DFT results

Within r²SCAN+rVV10, monolayer boron phosphide on a polar monolayer of CuInP2Se6 (2×2 on 1×1 cells, the polar layer strained to fit) (remark: not checked against measurements) is found to have a biaxial strain Δa/a0 of the CuInP2Se6 sheet of -0.28 %, a magnitude of the vacuum-level difference across a freestanding CuInP2Se6 layer on this lattice of 0.375 V and a biaxial strain of the boron phosphide layer of 0.00 %.